Calculated properties

| Formula | Symmetry | System | Theory | LDA equilibrium volume [Å³ per atom] | E_f (LDA) [eV per atom] |
|---|---|---|---|---|---|
| InCdAsS | R3m | compare: mixture | DFT (LDA) | 25.66 | -0.398 |